Computed values

ordered Si2.5Ge0.5N4 (Cc)
functional: HSE06@PBE
calculated Eg (direct): 5.880 eV